When V₂MoCr (Fm3̄m) is calculated with PBEsol (remark: without LO-TO splitting), the top zone-centre optical mode is 309 cm-1.

When Nb4Mn (I4/m) is calculated with r²SCAN (remark: without LO-TO splitting), the top zone-centre optical mode is 254 cm-1.